First-principles data

| Compound | Symmetry | System | Functional | Atomic volume [Å³/atom] |
|---|---|---|---|---|
| AsAuO6Sr2 | C2/m, monoclinic | -1.5% biaxial strain parallel to (010) | PBEsol | 12.9 |